Formula	Symmetry	Method	Result
CuSc$_3$	Pnma, orthorhombic	r2SCAN meta-GGA	free-carrier plasma energy without interband screening 1.28 eV; minimum Drude plasma frequency over polarization directions 1.13 eV; energy of the lowest-lying plasmon 12.91 eV; negative of the ratio of the real to the imaginary part of the permittivity at 633 nm 0.11; solar absorptance α$_s$ (opaque) 45 %; visible light transmittance of a 10 nm film 26 %
CsHg2AlSe4	I222	r2SCAN meta-GGA	non-SOC r2SCAN band gap 1.68 eV
K2Tl3InBr6	C2/m	r²SCAN+rVV10	3p-projected electron count per K site in the occupied bands 6.0; occupied K 3p band centre relative to the VBM -13.17 eV; 6s-projected electron count per Tl site in the occupied bands 2.0; occupied Tl 6s band centre relative to the VBM -4.27 eV; 6p-projected electron count per Tl site in the occupied bands 0.8; 5s-projected electron count per In site in the occupied bands 1.9
Nb$_4$TaSr$_2$O$_9$	P4/mmm, tetragonal	r2SCAN meta-GGA	ρ × λ (worst axis) 288 ×10⁻¹⁶ Ω m²
MoSr$_3$O$_6$	C2/m, monoclinic	r2SCAN meta-GGA	m$_h$ at 8° to the (001) plane normal 2.4 m₀; m$_h$ at 8° to [100] 2.9 m₀; hole effective mass along the b axis 3.8 m₀
ilmenite-type VMnO$_3$	P-1, triclinic	r²SCAN+U	magnetic moment 0.0 μB per atom
KSi2BO6	P212121	r2SCAN meta-GGA	a-axis hole effective mass 17 m₀; c-axis hole mass m$_h$,c 39 m₀; hole effective mass along the b axis 48 m₀
C$_{20}$H$_{22}$B$_2$N$_2$O$_{14}$	P-1, triclinic	r²SCAN+rVV10	E$_{hull}$ 185 meV/atom; cohesive energy (E$_{coh}$) 5.10 eV/atom; density 1.70 g/cm^3
ZrGeTe$_3$Se	Cmc2$_1$, orthorhombic	r²SCAN+rVV10	ratio of bulk to shear moduli (K/G) 1.51; P-wave velocity V$_P$ 2.91 km/s; transverse elastic wave velocity v$_t$ 1.73 km/s; mean sound velocity v$_m$ 1.91 km/s; Debye characteristic temperature 185 K; glass limit of κ$_{lat}$ 0.37 W/m·K
Ga$_3$NiBa	I4mm, tetragonal	r2SCAN meta-GGA	volume-normalised absorption cross-section of a small spherical particle in water over 400–700 nm 20 μm²/μm³; volume-normalised absorption cross-section of a small spherical particle in water over 700–1350 nm 4.9 μm²/μm³
Al$_9$Nb$_2$Y$_3$	Immm, orthorhombic	r2SCAN meta-GGA	reflectivity at 450 nm 51 %; reflectivity at 550 nm 52 %; reflectivity at 633 nm 52 %; reflectivity at 650 nm 53 %
Y$_2$TlNa$_3$O$_6$	C2/m, monoclinic	HSE06 hybrid DFT	calculated direct gap E$_g$^dir 3.49 eV; calculated fundamental gap including spin–orbit effects 3.36 eV; calculated minimum direct band gap with spin-orbit coupling 3.48 eV